Calculated properties

interstitial H at the interfaces of SiO2 on both polar surfaces of GaN, 1.2 Å into the GaN from interface 1, the Ga face, (0001), of GaN against SiO2, bonded to 1 N at charge +1, bonded to 1 Ga at charge -1, Fermi level at the VBM of GaN, against H2 molecules
functional: r²SCAN
remark: one site in one model; its depth differs with its charge; not checked against measurements
formation energy (charge -1): 1.82 eV

gaseous B(OH)2, name: dihydroxoboron
functional: binary-encounter-Bethe (BEB) theory on G0W0 levels//ωB97X-D3(BJ)
remark: not checked against measurements
electron-impact ionization rate coefficient (Maxwellian electrons, kT = 2 eV): 1.6e-16 m³/s
electron-impact ionization rate coefficient (Maxwellian electrons, kT = 3 eV): 1.1e-15 m³/s
electron-impact ionization rate coefficient (Maxwellian electrons, kT = 5 eV): 6.7e-15 m³/s
electron-impact ionization rate coefficient (Maxwellian electrons, kT = 10 eV): 3.5e-14 m³/s

m-HfO2(001) on a-SiO2, added Y atom (bonded to 6 O at 2.06 to 2.87 Å; 0.9 Å into the monoclinic HfO2 from the interface) at Y on Hf's site (charge -1; 0.9 Å into the monoclinic HfO2 from the interface) in a stack
functional: r2SCAN ΔSCF on HSE06 geometries
remark: atoms' shifts narrowly missed their lab check; one small model of the interface
difference of the Y 3d binding energy from that of gaseous YF3 (the solid's counted from the valence band maximum of monoclinic HfO2, and the gas's from the vacuum level): -11.13 eV

hexagonal Ti2AlN in P63/mmc, hexagonal, lanthanum on the titanium site (La_Ti)
functional: RPBE on r2SCAN geometries
remark: not checked against measurements
solution energy (against bulk La and bulk Ti): 3.36 eV

gaseous Zn(iBu), name: isobutylzinc
functional: G0W0@ωB97X-D3(BJ)//ωB97X-D3(BJ)
remark: not checked against measurements
binding energy of occupied level 13 (counted from the highest, with levels of like energy grouped): 16.5 eV
binding energy of occupied level 14 (counted from the highest, with levels of like energy grouped): 18.5 eV
binding energy of occupied level 15 (counted from the highest, with levels of like energy grouped): 21.5 eV
binding energy of occupied level 16 (counted from the highest, with levels of like energy grouped): 22.3 eV
binding energy of occupied level 17 (counted from the highest, with levels of like energy grouped): 25.2 eV

solid Zr(C11H20N3)(iPr-guan)(NMe2)2 (C11H20N3 has SMILES CC(C)(C)n1ccn(C(C)(C)C)c1=[N-]), molecular crystal, sp. gr. P212121, primitive cell with 4 formula units, hypothetical packing borrowed from the Ti analogue
functional: rev-vdW-DF2
remark: this method missed its lab check on differences between like compounds; this functional's sublimation energies depend on the pseudopotentials
static sublimation energy (no vibrations): 148.5 kJ/mol
sublimation enthalpy at 298 K (estimated as the static energy minus 2RT): 143.5 kJ/mol
energy to separate the crystal into unrelaxed molecules: 155.6 kJ/mol
energy change of a free molecule on relaxing from its shape in the crystal: -7.2 kJ/mol

Ti substituting for Si at the Σ9 (221)[1-10] symmetric tilt grain boundary in fluorite CoSi2, 0.79 solute atoms per nm²
functional: PBEsol
remark: not checked against measurements
segregation energy from the same sort of site in bulk CoSi2 (negative if bound) (most stable site): -1.39 eV

N on Si's site near the interface of pseudomorphic Si0.75Ge0.25 on Si(001), 7.2 Å into the Si from interface 1, at a site bonded to 4 Si
functional: HSE06
remark: one site in one model
net spin moment (charge state -1): 0.00 μB
length of the N atom's shortest bond, to Si (charge state -1): 1.816 Å
intrinsic atomic orbital (IAO) charge of the N atom (charge state -1): -0.99 e

vacant As site near the interface of Al2O3 with As-terminated In0.5Ga0.5As(001), 1.1 Å into the In0.5Ga0.5As from interface 1, the upper As-terminated (001) face of In0.5Ga0.5As against Al2O3, at a site bonded to 1 Al + 1 Ga + 1 In
functional: HSE06
remark: one site in one model; one charge is only metastable; not converged with the cell's size; this method missed its lab check
vertical level above valence band of In0.5Ga0.5As (charge +2 to +3): -0.03 eV
relaxation energy after the vertical transition (charge +2 to +3): 0.57 eV
mass-weighted displacement ΔQ between the charge states (+3/+2): 8.0 amu^½ Å

adsorbate-free Ir(111), band of the symmetric Ir-Si stretch of SiH bonded to three Ir (one mode per cell) at the reacting site after the step SiH3* → SiH2* + H* (earlier: SiH4 dissociates at its bond to H), slab model with a cell area of 1.0 nm²
functional: PBEsol
remark: such values missed their lab check in r2SCAN+rVV10; one H had left the Si atom beforehand, which the equation doesn't show; the product may have lower forms
harmonic wavenumber: 451 cm-1

monoclinic ZrO2, technetium on the zirconium site (Tc_Zr), q = +1, S = 1, approximate C1 symmetry
functional: DD-PBE0 on HSE06 geometries
net spin on all the O atoms: 0.38 electrons
net spin on all the Tc atoms: 1.59 electrons
net spin on all the Zr atoms: 0.03 electrons

amorphous ternary oxide containing indium and zinc in a mole ratio of 1 to 1, O atom (bonded to 2 In and 2 Zn at 1.97 to 2.32 Å), pristine structure from quench run 5
functional: LAK on r2SCAN geometries
remark: such values missed their lab check; a learned potential made the glass
quadrupole coupling C_Q of ¹⁷O: 2.61 MHz

TiC in Fm-3m, N trapped at a vacancy of C, N next to 6 Ti
functional: r²SCAN
Bader charge of N: -1.69 e
Bader volume of N: 11.6 Å³

the reaction AlCpI2* → AlCpI* + I* on Al/Cu-terminated η2-CuAl(001) (axes b < c < a)
functional: rev-vdW-DF2
remark: this method puts whole depositions too far uphill; an adsorbate's ring lies on the surface, and has nearly left its metal; an adsorbate has partly split
reaction energy (each species adsorbed separately): 0.37 eV

added Ga atom in a-ZrO2, q = +3, mean over supercells
functional: r²SCAN
remark: a learned potential made the glass
Bader charge of Ga (at the start of migration): 1.97 e
net spin moment (at the start of migration): 0.0 μB
distance from Ga to its nearest atom (at the start of migration): 1.85 Å
strain energy of the glass (at the start of migration): 4.89 eV

freestanding Hf0.5Zr0.5O2 membrane with (101) faces and 2 cation layers, derived from the tetragonal P42/nmc polymorph, indices based on a 3.6 × 3.6 × 5.2 Å unit cell, alternating Hf/Zr layers, 4 substitution(s) of 2 F for one O per 45 Å² on each side
functional: r2SCAN+rVV10
remark: not checked against measurements; the film left that phase as it relaxed, and what it became depends on the search
excess stress per face along the cell's 7.16 Å edge (positive if tensile): 0.53 N/m
excess stress per face perpendicular to the cell's 7.16 Å edge (positive if tensile): -0.64 N/m
magnitude of the shear excess stress per face along the cell's 7.16 Å edge: 0.78 N/m

gas-phase dissociative ionization e⁻ + Si(NMe2)(OMe)3 → Si(OMe)3 + NMe2⁺ (rearranged) + 2 e⁻
functional: ωB97M-V//ωB97X-D3(BJ)
remark: not checked against measurements
thermochemical threshold energy at 0 K: 10.21 eV

4H-SiC, defect pair of beryllium on the silicon site and beryllium on the silicon site (Be_Si–Be_Si), 4H polytype, charge -1, spin 1/2, on the hexagonal site of Si and the hexagonal site of Si, about C1 symmetry, nucleus: C with 3 Si at 1.86 to 1.87 Å, with the most spin
functional: HSE06
isotropic ¹³C hyperfine coupling a: 56.5 MHz
axial ¹³C hyperfine coupling b (A∥ = a + 2b): 48.4 MHz
net spin on the atom (in its Voronoi cell): 0.521 electrons
net s spin on the atom (in its PAW sphere): 0.017 electrons
net p spin on the atom (in its PAW sphere): 0.274 electrons

INT2 for Sn–O bond cleavage in Sn(OH)2F-OSn(OH)3 (SnO2 cluster model) by aqueous HF2⁻, 3 further explicit waters, etchant at 1 mol/L, a path on which the metal first binds the new group; at this point: with the bond whole and a new group other than water on the metal
functional: B3LYP-D4/C-PCM
Sn-O distance (bond to the leaving group): 2.129 Å

a-Al2O3/a-In3GaZn2O8 stack, Ga atom (bonded to 4 O at 1.85 to 1.92 Å; 4.8 Å from the defect's centre; 1.2 Å into the amorphous In3GaZn2O8 from the interface) at an O vacancy with added H (charge +3; 1.2 Å into the amorphous In3GaZn2O8 from the interface) in a stack
functional: r2SCAN ΔSCF on HSE06 geometries
remark: atoms' shifts narrowly missed their lab check; one small model of the interface; includes a wider rearrangement of the stack; atoms move off their sites; the passivant doesn't stay bonded at the defect
core-level Ga 2p binding-energy shift (relative to the mean line inside the amorphous In3GaZn2O8 without the defect): 0.63 eV

an O vacancy near the interface of amorphous La2O3 on amorphous SiO2, 4.0 Å into the amorphous La2O3 from interface 2, at a site bonded to 4 La
functional: HSE06
remark: one site in one model; the glass itself may hold the carrier; the defect moves or rebonds away from this site; not converged with the cell's size; a lower structure may be missing; this method missed its lab check
transition level above valence band of amorphous La2O3 (+2/0): 4.28 eV
transition level below conduction band of amorphous La2O3 (+2/0): 0.44 eV
transition level above valence band of amorphous SiO2 (+2/0): 6.38 eV
transition level below conduction band of amorphous SiO2 (+2/0): 1.09 eV

amorphous In-Ga oxide (In:Ga = 2:1), O atom (bonded to 3 Ga; 2.66 Å from the defect) at an O vacancy holding two H (charge +2; as one H on metal and a hydroxyl; the missing O was bonded to 2 In and 2 Ga; nearest metals Ga at 1.8 Å, Ga at 1.9 Å, In at 2.7 Å, In at 3.2 Å and Ga at 3.5 Å)
functional: LAK on r2SCAN geometries
remark: such values missed their lab check; a learned potential made the glass; includes a lasting rearrangement of the glass
quadrupole coupling C_Q of ¹⁷O: 5.10 MHz

chlorinated m-HfO2(-111) with 9.2 Cl/nm², reaction Hf* + 4 Cl* + 3 NH3(g) → Hf vacancy + HfCl(NH2)3(g) + 3 HCl(g) at a top Hf atom (originally bonded to 4 O and 3 Cl), in-plane supercell area: 1.31 nm2
functional: rev-vdW-DF2//r2SCAN+rVV10
remark: r2SCAN+rVV10 missed its lab check on which materials etch; includes the strain of a crowded layer; may include a rearrangement of the surface
overall reaction energy per atom removed: 3.61 eV

bare TiN(111), ending in Ti, etch step HBr(g) → Br (on 3 Ti) + H (on 3 Ti) (HBr breaking its H-Br bond), 0.93 nm² cell
functional: r2SCAN+rVV10
remark: not checked against measurements; no saddle was found; r2SCAN+rVV10's magnetism here may be an artefact
activation barrier (from the start of the path): 0.00 eV